Simulation summary

Formula & Symmetry & System & Method & Remark & Site spin magnetisation (Voronoi-cell integration) [electrons] \\
\hline
diamond cubic Si & Fd-3m & vacancy of Si next to interstitial F, charge 0, spin 1/2, about Cs symmetry, nucleus: Si with 4 Si at 2.35 to 2.36 Å, 3.72 Å from the atom with the most spin & PBEsol on HSE06 geometries & - & 0.037 \\
monoclinic HfO2 & - & Fe-for-Hf substitution (Fe_Hf), charge +2, spin 3, about C1 symmetry, nucleus: Fe with 6 O at 1.80 to 2.21 Å, part of the defect and with the most spin & PBEsol on HSE06 geometries & a lower, rearranged state exists; not a gapped ground state in this method & 3.214 \\
β-Si3N4 & - & interstitial Ti (Ti_i), charge +1, spin 3/2, about S6 symmetry, nucleus: Si with 4 N at 1.72 to 1.76 Å, 3.47 Å from the atom with the most spin, mean of 6 alike & DD-PBE0 on HSE06 geometries & - & 0.008 \\
4H-SiC & #186 & Ti–vacancy complex (Ti_Si–V_C), 4H polytype, charge -1, spin 1/2, on the hexagonal site of C and the quasi-cubic site of Si, about Cs symmetry, nucleus: Si with 3 C at 1.90 to 1.91 Å and 1 Ti at 2.63 Å, 2.63 Å from the atom with the most spin & DD-PBE0 on HSE06 geometries & - & 0.017 \\